First-principles data

r2SCAN predicts that CaPd3Bi2 in C2/m has a principal component of the electric field gradient at the calcium site of -1.40 ×10²¹ V/m², an EFG asymmetry parameter η at the Ca site of 0.73, an absolute value of eQV_zz/h at the calcium nucleus of 1.38 MHz and a position of the highest-frequency peak in the calcium NQR spectrum of 0.279 MHz.